crystal & space group & method & logarithmic volume derivative of the magnetic moment & bulk modulus under hydrostatic loading [GPa] \\
\hline
B4 Co1 Fe3 & Pm & r²SCAN & 2.15 & 235 \\
Fe4 Ru1 W1 & F-43m & r²SCAN & 1.42 & 203 \\
Ni3 Ru1 Sc2 & P6_3/mmc & r²SCAN & 14.4 & 164 \\
Co1 Cu1 Sn4 Sr2 & Amm2 & r²SCAN & 0.94 & 54.0 \\